Compound  Case  Method  Remark  a-axis soft-mode frequency [1/cm]  Frequency of the soft mode polarized along b [1/cm]  Soft-mode frequency along the c axis [1/cm]  Fraction of the a-axis ionic permittivity due to the soft mode  Proportion of the ionic dielectric response along b arising from the soft phonon  Soft-mode share of the c-axis lattice permittivity
anatase TiO2:Be,W (1 Be and 1 W at Ti sites, 8-formula-unit cell)  relaxed to zero stress, lowest-energy configuration sampled, SG P1, axes as in ideal anatase, a ≤ b  LDA  the same calculation in r2SCAN+rVV10 missed its lab check; the cell is polar, so this may be a frozen ferroelectric's response  224  230  391  0.13  0.12  0.30
perovskite SrTiO3  (110) film at +2% biaxial strain, space group Cc, pseudocubic axes a ≤ b  LDA  the same calculation in r2SCAN+rVV10 missed its lab check; the cell is polar, so this may be a frozen ferroelectric's response; its symmetry isn't settled; r2SCAN+rVV10 missed a lab check of how strain shifts anatase's soft mode; omits the quantum motion that keeps real SrTiO3 non-polar  87  87  87  0.42  0.42  0.32
defective BaTiO3 in the perovskite structure with 1 Ba vacancy and 2 Ti-site Nb per 8 f.u.  lowest-energy configuration found, zero stress, space group Cm, pseudocubic axes with a ≤ b ≤ c  PBEsol  the same calculation in r2SCAN+rVV10 missed its lab check; the cell is polar, so this may be a frozen ferroelectric's response  195  195  95  0.08  0.08  0.14
rutile TiO2 with 2 La for Ti and 1 W for Ti in 8 formula units  lowest arrangement found, stress-free, space group P1, the ideal rutile cell's axes a ≤ b  PBEsol  the same calculation in r2SCAN+rVV10 missed its lab check; the rutile cell is partly reconstructed; undoped rutile TiO2 comes out much too soft  157  141  386  0.29  0.13  0.08
Hf-substituted perovskite BaTiO3 (1 Hf on Ti sites per 8 formula units)  space group R3m, zero stress, pseudocubic axes with a ≤ b ≤ c  r²SCAN+rVV10  this method missed its lab check; the cell is polar, so this may be a frozen ferroelectric's response  172  172  172  0.18  0.18  0.18
anatase TiO2:Al,Mo (2 Al and 1 Mo at Ti sites, 16-formula-unit cell)  lowest in energy of the arrangements tried, relaxed to σ_ij = 0, P-4m2 space group, indexed on the ideal anatase cell with a ≤ b  PBEsol  the same calculation in r2SCAN+rVV10 missed its lab check  203  203  252  0.21  0.21  0.13
anatase-type TiO2  fully relaxed, I41/amd, axes of the ideal anatase cell, a ≤ b  LDA  the same calculation in r2SCAN+rVV10 missed its lab check  240  240  347  0.76  0.76  1
rutile-phase TiO2  (110) film clamped to the lattice of RuO2, space group Cmm2, the ideal rutile cell's axes a ≤ b  LDA  the same calculation in r2SCAN+rVV10 missed its lab check; the cell is polar, so this may be a frozen ferroelectric's response; r2SCAN+rVV10 missed a lab check of how strain shifts anatase's soft mode; undoped rutile TiO2 comes out much too soft  139  139  150  0.60  0.60  0.20
rutile TiO2 with 2 La_Ti and 1 V_O per 8-f.u. cell  lowest-energy site configuration examined, film of (001) orientation biaxially strained to +2%, P1 space group, axes as in ideal rutile with b ≥ a  r²SCAN+rVV10  this method missed its lab check; the rutile cell is partly reconstructed; r2SCAN+rVV10 missed a lab check of how strain shifts anatase's soft mode; undoped rutile TiO2 comes out much too soft  206  148  131  0.11  0.11  0.11
MgO in the rock-salt structure with Ba occupying 2 of the 16 Mg sites in the cell  one quasi-random cell, stress-free, space group Fmm2, pseudocubic axes a ≤ b ≤ c  LDA  the same calculation in r2SCAN+rVV10 missed its lab check; the rock-salt cell is partly reconstructed  345  204  204  0.13  0.11  0.11
perovskite phase of NaTaO3  film orientation (001), biaxial strain -2%, space group Pnma (No. 62), pseudocubic frame with a ≤ b  r²SCAN+rVV10  this method missed its lab check; r2SCAN+rVV10 missed a lab check of how strain shifts anatase's soft mode; the soft mode is very sensitive to the pseudopotentials  111  111  47  0.24  0.24  0.89
anatase TiO2:Ba,Ta (1 Ba and 2 Ta at Ti sites, 8-formula-unit cell)  relaxed to zero stress, lowest-energy configuration sampled, SG P2, axes as in ideal anatase, a ≤ b  r²SCAN+rVV10  this method missed its lab check  113  113  259  0.14  0.14  0.40